DFT results

## C4F6 (space group R-3m), at 1.5 GPa
GLLB-SC results
theoretical energy gap: 9.22 eV

## IrHfSr2O6 (space group C2/m, No. 12)
DFT-r2SCAN results
net spin moment: 0.10 Bohr magnetons per atom